First-principles data

GaInO4Zn (space group R3m), tantalum substituting for gallium, ordered cell, q = +2, no phonon-electron scattering, isotropic average; r2SCAN + T-matrix and Boltzmann transport (remark: this method missed its lab check on dopants that give free carriers; the defect's scattering is probably a little low; the real, disordered material conducts heat much less well); threshold defect concentration (lowering the lattice thermal conductivity at 300 K by 10%): 4.1e+19 cm⁻³; threshold defect concentration (lowering the lattice thermal conductivity at 300 K by 50%): 7e+20 cm⁻³
cubic AsB (space group F-43m), silicon substituting for arsenic, q = -1, without phonon-carrier scattering; HSE06 (partly with r2SCAN force constants) + T-matrix and Boltzmann transport (remark: the same calculation in r2SCAN missed its lab check on dopants that give free carriers); threshold defect concentration (lowering the lattice thermal conductivity at 300 K by 10%): 9.3e+17 cm⁻³; threshold defect concentration (lowering the lattice thermal conductivity at 300 K by 50%): 1.1e+19 cm⁻³
4H-CSi, interstitial tungsten atom, 4H, charge q = 0, isotropic average; PBEsol (partly with r2SCAN force constants) + T-matrix and Boltzmann transport (remark: the same calculation in r2SCAN missed its lab check; from a small supercell, whose images affect the defect strongly; the force constants are rough); threshold defect concentration (lowering the lattice thermal conductivity at 300 K by 10%): 7e+17 cm⁻³; threshold defect concentration (lowering the lattice thermal conductivity at 300 K by 50%): 1.5e+19 cm⁻³
α-Ga2O3 (space group R-3c), As on Ga's site, charge +2, no free-carrier scattering, averaged over directions; HSE06 (partly with r2SCAN force constants) + T-matrix and Boltzmann transport (remark: the same calculation in r2SCAN missed its lab check on dopants that give free carriers; the defect's scattering is probably a little low); threshold defect concentration (lowering the lattice thermal conductivity at 300 K by 10%): 1.9e+20 cm⁻³
zinc blende AlAs, magnesium substituting for aluminum, q = -1, without phonon-carrier scattering; r2SCAN + T-matrix and Boltzmann transport (remark: this method missed its lab check on dopants that give free carriers; the defect's scattering is probably a little low); threshold defect concentration (lowering the lattice thermal conductivity at 300 K by 10%): 8.7e+18 cm⁻³; threshold defect concentration (lowering the lattice thermal conductivity at 300 K by 50%): 1.3e+20 cm⁻³
zinc-blende GeSi (space group F-43m), B on Si's site, ordered model, charge -1, no free-carrier scattering; r2SCAN + T-matrix and Boltzmann transport (remark: this method missed its lab check on dopants that give free carriers; the real, disordered material conducts heat much less well); threshold defect concentration (lowering the lattice thermal conductivity at 300 K by 10%): 3.6e+19 cm⁻³; threshold defect concentration (lowering the lattice thermal conductivity at 300 K by 50%): 7.2e+20 cm⁻³
corundum (Al2O3), gold substituting for aluminum, direction-averaged, defect charge +2, carrier-phonon scattering not included; r2SCAN + T-matrix and Boltzmann transport (remark: this method missed its lab check on dopants that give free carriers; the defect's scattering is probably a little low; may not be converged in the phonon mesh); threshold defect concentration (lowering the lattice thermal conductivity at 300 K by 10%): 1.3e+19 cm⁻³; threshold defect concentration (lowering the lattice thermal conductivity at 300 K by 50%): 2.1e+20 cm⁻³
diamond cubic Si (space group Fd-3m), substitutional scandium dopant, charge state +1, off-center Sc, free-carrier scattering neglected; r2SCAN + T-matrix and Boltzmann transport (remark: this method missed its lab check on dopants that give free carriers; rough, as its electronic state depends on the k-points; rough, as an atom is too loosely held to be harmonic; sensitive to a small gap between the defect's levels); threshold defect concentration (lowering the lattice thermal conductivity at 300 K by 10%): 1.9e+18 cm⁻³; threshold defect concentration (lowering the lattice thermal conductivity at 300 K by 50%): 3.7e+19 cm⁻³
MgO (space group Fm-3m), Hf on Mg's site, charge +2, no free-carrier scattering; HSE06 (partly with r2SCAN force constants) + T-matrix and Boltzmann transport (remark: the same calculation in r2SCAN missed its lab check on dopants that give free carriers; the defect's scattering is probably a little low); threshold defect concentration (lowering the lattice thermal conductivity at 300 K by 10%): 1.6e+19 cm⁻³; threshold defect concentration (lowering the lattice thermal conductivity at 300 K by 50%): 2.2e+20 cm⁻³
wurtzite GaN (space group P6_3mc), zirconium substituting for gallium, direction-averaged, defect charge +1, carrier-phonon scattering not included; PBEsol (partly with r2SCAN force constants) + T-matrix and Boltzmann transport (remark: the same calculation in r2SCAN missed its lab check on dopants that give free carriers; the defect's scattering is probably a little low; from a small supercell, whose images affect the defect strongly); threshold defect concentration (lowering the lattice thermal conductivity at 300 K by 10%): 1.6e+19 cm⁻³; threshold defect concentration (lowering the lattice thermal conductivity at 300 K by 50%): 2.1e+20 cm⁻³
c-BN, fluorine substituting for nitrogen, +1 charge state with 1 unpaired e⁻, excluding scattering by free carriers; HSE06 (partly with r2SCAN force constants) + T-matrix and Boltzmann transport (remark: the same calculation in r2SCAN missed its lab check on dopants that give free carriers; the defect's scattering is probably a little low; leaves out scattering by the defect's spin or reorientation; from a small supercell, whose images affect the defect strongly; rough, as an atom is too loosely held to be harmonic; rough, as its distortion may be an artifact of one k-point); threshold defect concentration (lowering the lattice thermal conductivity at 300 K by 10%): 3.8e+18 cm⁻³; threshold defect concentration (lowering the lattice thermal conductivity at 300 K by 50%): 5e+19 cm⁻³
cubic diamond (C), substitutional silver dopant, neutral charge state, spin magnetic moment 3 μ_B; HSE06 (partly with r2SCAN force constants) + T-matrix and Boltzmann transport (remark: the same calculation in r2SCAN missed its lab check; leaves out scattering by the defect's spin or reorientation; from a small supercell, whose images affect the defect strongly); threshold defect concentration (lowering the lattice thermal conductivity at 300 K by 10%): 1.4e+18 cm⁻³; threshold defect concentration (lowering the lattice thermal conductivity at 300 K by 50%): 2e+19 cm⁻³